{"compound": "Y2IrPd3Ge4 (yttrium iridium palladium germanide)", "space_group": "#99", "method": "DFT-r2SCAN", "shear modulus μ [GPa]": 35.2, "E [GPa]": 97.3, "Poisson's ratio": 0.38, "ρ [g cm⁻³]": 8.94, "K [GPa]": 136, "AU": 0.52}
{"compound": "Hf2N2Se", "space_group": "Immm", "method": "DFT-r2SCAN", "shear modulus μ [GPa]": 66.1, "E [GPa]": 170, "Poisson's ratio": 0.29, "ρ [g cm⁻³]": 8.82, "K [GPa]": 133, "AU": 1.8}
{"compound": "Ca3N2", "space_group": "R-3c", "lab value": "Ca3N2 (Ia-3): density 2.63 g/cm³ (given as specific gravity)", "method": "DFT-r2SCAN", "shear modulus μ [GPa]": 41.2, "E [GPa]": 105, "Poisson's ratio": 0.27, "ρ [g cm⁻³]": 2.72, "K [GPa]": 76.5, "AU": 0.11}
{"compound": "Y4CoGa12 intermetallic", "space_group": "#229", "method": "DFT-r2SCAN", "shear modulus μ [GPa]": 59.8, "E [GPa]": 146, "Poisson's ratio": 0.22, "ρ [g cm⁻³]": 6.73, "K [GPa]": 86.7, "AU": 0.01}
{"compound": "BaAu2SiS4", "space_group": "I222", "method": "r2SCAN+rVV10", "shear modulus μ [GPa]": 12.6, "E [GPa]": 34.0, "Poisson's ratio": 0.35, "ρ [g cm⁻³]": 5.95, "K [GPa]": 36.7, "AU": 2.2}
{"compound": "Sr6Co(CN2)2N3", "space_group": "#18", "method": "DFT-r2SCAN", "shear modulus μ [GPa]": 28.2, "E [GPa]": 73.5, "Poisson's ratio": 0.30, "ρ [g cm⁻³]": 4.23, "K [GPa]": 62.5, "AU": 0.19}
{"compound": "V2CoIrSi2 (vanadium cobalt iridium silicide)", "space_group": "#6", "method": "DFT-r2SCAN", "shear modulus μ [GPa]": 98.9, "E [GPa]": 257, "Poisson's ratio": 0.30, "ρ [g cm⁻³]": 7.92, "K [GPa]": 211, "AU": 0.17}
{"compound": "C7H5AlCl2O2", "space_group": "P-1", "method": "r2SCAN+rVV10", "shear modulus μ [GPa]": 3.5, "E [GPa]": 9.4, "Poisson's ratio": 0.36, "ρ [g cm⁻³]": 1.66, "K [GPa]": 10.8, "AU": 6.0}
{"compound": "IrPtZn6 intermetallic", "space_group": "#25", "method": "DFT-r2SCAN", "shear modulus μ [GPa]": 48.7, "E [GPa]": 131, "Poisson's ratio": 0.35, "ρ [g cm⁻³]": 11.7, "K [GPa]": 144, "AU": 0.43}
{"compound": "CuIn intermetallic", "space_group": "#191", "method": "DFT-r2SCAN", "shear modulus μ [GPa]": 37.1, "E [GPa]": 97.8, "Poisson's ratio": 0.32, "ρ [g cm⁻³]": 8.07, "K [GPa]": 88.5, "AU": 0.28}
{"compound": "BaS3O9", "space_group": "#4", "method": "DFT-r2SCAN", "shear modulus μ [GPa]": 12.1, "E [GPa]": 31.6, "Poisson's ratio": 0.31, "ρ [g cm⁻³]": 3.05, "K [GPa]": 27.0, "AU": 0.80}
{"compound": "CaPO3F·2H2O", "space_group": "#2", "method": "r2SCAN+rVV10", "shear modulus μ [GPa]": 19.8, "E [GPa]": 52.1, "Poisson's ratio": 0.31, "ρ [g cm⁻³]": 2.44, "K [GPa]": 43.7, "AU": 1.6}